Computed values

Calculations on a (100) slab of PdTi₅ in No. 65 (6.6 Å film) with r²SCAN yield a surface energy of 1.95 J/m².

Calculations on a (110) slab of NiRh₈ in No. 139 (5.6 Å film) with HSE06 yield a calculated band gap of 0.00 eV.

Calculations on Ga₈Pd₄Y in No. 12 with rMS-RPBEl yield a density of states within about 0.4 eV of the Fermi level of 0.314 states/eV per atom.

Calculations on a (101) slab of Sn₄AuPt in No. 123 (3.8 Å film) with AM05 (remark: doubtful: it includes the strain energy of another functional's geometry) yield a surface energy of 0.59 J/m².

With PBEsol, we obtain for a (112̄0) slab of La₂Ca₃ in No. 166 (5.6 Å film) a work function of 2.85 eV.

Calculations on PbRb₂Ge₂Se₄ in No. 12 with PET-OMat-S (machine-learned potential) yield a formation energy of -0.66 eV per atom.

Calculations on a (010) slab of strontium disulfide in No. 15 (9.0 Å film) with HSE06 yield an electron affinity of 2.52 eV.

With PBEsol, we obtain for Al₃Cu₂PtZr₃ in No. 189 a density of states within about 0.2 eV of the Fermi level of 0.500 states/eV per atom, a shear modulus (Hill average) of 77.16 GPa, a Young's modulus (Hill average) of 196.3 GPa, an elastic constant C11 of 227.9 GPa, an elastic constant C12 of 84.63 GPa and an elastic constant C13 of 112.2 GPa.

Calculations on the (001) surface of CoGa2Al6 in Immm (12.5 Å film) with r²SCAN yield a surface energy of 0.98 J/m².

Calculations on a (010) slab of Ag₂Au₆Ge in No. 65 (14.1 Å film) with HSE06 yield a density of states within about 0.2 eV of the Fermi level of 0.303 states/eV per atom.

With HSE06, we obtain for a neutral missing Se atom in ScSeS in No. 2 (36-atom cell, from the pure elements) (remark: doubtful: it includes the strain energy of another functional's geometry) a formation energy of 0.13 eV.

Calculations on a neutral missing Al atom (next to 3 Ga, 2 Ge and 5 W) in Al₃GaW₃Ge₂ in No. 5 (27-atom cell, from the pure elements) with PBEsol yield a formation energy of 2.93 eV.

Calculations on a Ta-on-Sc substitution in ZnScMg₂ in No. 139 (1 in 10) with r²SCAN yield a lattice constant a of 4.549 Å, a lattice constant c of 15.39 Å, a mean distance from the doped site to its 4 nearest neighbours of 2.718 Å and a change in volume per atom of -1.456 %.

Calculations on a (001) slab of MgBaO₂ in No. 62 (18.0 Å film) with PBEsol yield a mean distance to the nearest neighbour of 2.131 Å, a distance between the film's outermost nuclei of 16.04 Å and a shortest distance between two atoms of 1.914 Å.

With HSE06, we obtain for a (110) slab of LiCsSeO₄ in No. 216 (8.6 Å film) a calculated band gap of 5.60 eV.

With HSE06, we obtain for a (112̄0) slab of ordered Na₀.₅Li₀.₅O in No. 194 (4.9 Å film) an electron affinity of 0.99 eV.

Calculations on S substituting for P (site 2 of 2) in ZrP in R3m (1 in 14) with r²SCAN yield a substitution energy of -0.32 eV.

Calculations on neutral interstitial Cl in ZrSHCl in No. 160 (28-atom cell) with r2SCAN+rVV10 (remark: doubtful: the moment doesn't fit the electron count, so bands are partly filled on this k-mesh) yield a net spin moment of the cell of 0.509 μB and a largest spin moment on one atom of 0.101 μB.

Calculations on the (101) surface of Sc3AuIn2 in P4/mmm (12.7 Å film) with r2SCAN+SOC (remark: doubtful: it includes the strain energy of another functional's geometry) yield a surface energy of 1.32 J/m².

With DD-r2SCANH, we obtain for neutral interstitial Sn in SnGe₄O₉ in No. 5 (28-atom cell) (remark: doubtful) a calculated widest gap near the Fermi level of 1.209 eV.

Calculations on a neutral Hf vacancy (site 2 of 3) in Hf3S4Te2 in P3m1 (36-atom cell) with rev-vdW-DF2 (remark: doubtful: the cell, or its vacuum, may be too small for this result) yield a density of states within about 0.4 eV of the Fermi level of 0.209 states/eV per atom.

With PBEsol, we obtain for a (112̄0) slab of rhombohedral perovskite barium cerium oxide (6.2 Å film) an ionization potential of 4.98 eV.

With LDA, we obtain for a neutral missing Sr atom in strontium titanium trioxide in No. 167 (40-atom cell, from the pure elements) (remark: doubtful: it includes the strain energy of another functional's geometry) a formation energy of 9.38 eV.

With PET-OMat-S (machine-learned potential), we obtain for a neutral missing Ag atom in Zn₄Ag in No. 12 (30-atom cell, Zn-rich) a formation energy of 0.42 eV.